PBEsol gives Ca2PtNi3 (R-3m) a bulk modulus of 118 GPa.

r2SCAN+SOC gives AuTl (Pnma) a density of states within about 0.2 eV of the Fermi energy of 0.315 states/eV per atom.

PBEsol gives Fe6C3N2 (R-3m) a formation energy of 0.08 eV atom⁻¹.

r2SCAN+D3(BJ) predicts that Se2S (C2) (remark: doubtful) has a reciprocal of the direction-averaged inverse hole effective mass of 0.497 m0.

r2SCAN+rVV10 predicts that FeAs (I4_1md) has a R at 589 nm of 52.11 %, a refractive index at a wavelength of 589 nm of 3.031, a k at 589 nm of 3.011, a refractive index at a wavelength of 193 nm of 1.315 and a k at 193 nm of 2.530.

rVV10 predicts that SnVPt2Se8 (P2/m) has a bulk modulus of 46 GPa.

LDA predicts that AgGe2P3 (Imm2) has an elastic Debye temperature θ_D of 351.2 K.

HSE06 predicts that BeZnHg3Te5 (Pm) (biaxial ε_∥ = -3%, (001) plane) has a calculated band gap of 0.72 eV.